Simulation summary

1. pristine Mo(110) compared to a-SiO$_2$ with a surface OH density of 4.1 per nm², initial uptake of MoCl5 after the inhibitor butylphosphonic acid (100 Pa; a layer with a one-molecule gap in each cell wherever it stays), precursor at 10 Pa: transition-state theory on r2SCAN+rVV10 (no better than guessing on published processes) (remark: this method missed its lab check on sticking probabilities; first steps on ideal surfaces, not a film's selectivity; one patch of a glass that a learned potential made; the slab has a lower form; this approach missed its lab check on selectivity) log10 of the uptake rate ratio of Mo(110) to SiO$_2$ at 250 °C 0.9